otherwise H-terminated Si(001)-(2×1), reaction Si2Cl6(g) → Si2Cl5* + Cl* (dissociative adsorption) at the two atoms of one dimer (bare Si and bare Si), in-plane supercell area of 2.36 nm² / HSE06-D3(BJ)//r²SCAN+rVV10 with a ωB97M-V cluster correction (remark: not checked against measurements) / reactant adsorption energy (negative if bound) -0.66 eV / ΔE from reactants at infinite separation to product -2.92 eV
clean rhodium (111) surface, reaction CoCp(CO)2 → Co(C5H5)(CO)* + CO* (dissociative adsorption), A = 0.99 nm² per surface cell / RPBE//r²SCAN+rVV10 (remark: not checked against measurements; its electronic state is in doubt; r2SCAN+rVV10's magnetism here may be an artefact) / adsorption energy before reaction (negative if bound) -1.04 eV / overall reaction energy, from the separated reactants to the product -1.51 eV / best-site reaction energy, separated reactants to product (best of the sites found) -1.58 eV
H-precovered GaN(0001), reaction site excepted, reaction AlCH3(g) + NH2* → NH(AlH(CH3))* (insertion in a surface bond) at a surface Ga atom, H on 3 of every 4 surface atoms, including a neighbouring Ga, 1.05 nm² slab cell / rev-vdW-DF2//r²SCAN+rVV10 (remark: not checked against measurements; the surface rearranged as it relaxed) / adsorption energy before reaction (negative if bound) -3.46 eV / overall reaction energy, from the separated reactants to the product -3.06 eV
clean Si(001)-(2×1), reaction SiH2Cl2(g) → SiHCl2* + H* (dissociative adsorption; SiHCl2 goes to the Sn atom and H to the Si atom) at the two atoms of one dimer (bare Si and bare Sn), A = 2.36 nm² per surface cell / rev-vdW-DF2//r²SCAN+rVV10 (remark: not checked against measurements) / adsorption energy before reaction (negative if bound) -0.51 eV / best-site reaction energy, separated reactants to product (best of the sites found) -1.53 eV
Si0.5Ge0.5(100)-(2×1) surface, each dimer atom capped by one Cl, etch step (*Ge)(*GeCl)(*Si)SiCl + Cl(g) → (*Ge)(*Si)SiCl2 + *GeCl• (Cl• breaking the Si-Ge dimer bond, from the Si side), surface area of 1.22 nm² per cell / HSE06-D3(BJ)//r²SCAN+rVV10 (remark: not checked against measurements; one random arrangement of the alloy; without the halogen atom's spin-orbit coupling) / adsorption energy before reaction (negative if bound) -0.20 eV / reaction energy ΔE_r from the isolated reactants to the product -1.87 eV
OH-terminated α-quartz SiO2(0001) (9.7 geminal silanols/nm²), etch step (*O)2Si(OH)2 + HCl(g) → (*O)2SiCl(OH) + H2O(g) (HCl replacing OH), surface area of 1.44 nm² per cell / ωB97M-V//r²SCAN+rVV10 (remark: not checked against measurements) / adsorption energy before reaction (negative if bound) -0.19 eV / energy of reaction between the separated reactants and the separated products 0.48 eV / energy of the adsorbed product state with respect to the separated reactants 0.04 eV / desorption energy of the volatile product 0.44 eV
H-covered InN(0001) with a 2×2 N-adatom reconstruction, reaction In(CH3)3(g) + H* → In(CH3)2* + CH4(g) (exchange with a surface group; the molecule's C atom bonds to the surface group's H atom, and the rest of the molecule stays on the surface) at a surface N adatom, A = 1.30 nm² per surface cell / HSE06-D3(BJ)//r²SCAN+rVV10 (remark: not checked against measurements) / adsorption energy before reaction (negative if bound) -0.87 eV / E(separated products) − E(separated reactants) -0.90 eV / pre-desorption reaction energy, from separated reactants to adsorbed products -1.18 eV / desorption energy of the gas-phase product 0.28 eV
clean Si0.75Ge0.25(001)-(2×1) strained to Si (−1.0%), reaction PH3(g) → PH2* + H* (dissociative adsorption; PH2 goes to the Si atom and H to the Ge atom) at the two atoms of one dimer (bare Si and bare Ge), A = 2.36 nm² per surface cell / rev-vdW-DF2//r²SCAN+rVV10 (remark: not checked against measurements; one random arrangement of the alloy) / adsorption energy before reaction (negative if bound) -1.11 eV / overall reaction energy, from the separated reactants to the product -1.58 eV